Computed values

Crystal	Symmetry	System	Functional	Remark	Result
4H-CSi	P6_3mc, hexagonal	fluorine–aluminum complex (F_i–Al_Si), at a hexagonal (h) Si lattice site, total spin moment 1 μB in the -1 charge state and 0 μB in the -2 charge state	HSE06	one charge is never the lowest (negative U); the pair isn't bound at some charges; from an extrapolated curve; such barriers missed their lab check, and real ones can be far lower	Marcus electron-capture barrier, q = -1 0.38 eV; classical hole capture barrier at charge -2 from the configuration coordinate diagram 0.12 eV; Marcus barrier height for hole trapping at the defect with charge -2 0.01 eV
monoclinic HfO2	-	vacancy–aluminum complex (V_O–Al_Hf), O site with Hf coordination number 3 and average bond distance 2.08 Å, supercell moment 1 μB for charge +2, 0 μB for charge +1, metastable atomic arrangement for charge +1	HISS	from an extrapolated curve; such barriers missed their lab check, and real ones can be far lower	Marcus electron-capture barrier, q = +2 2.03 eV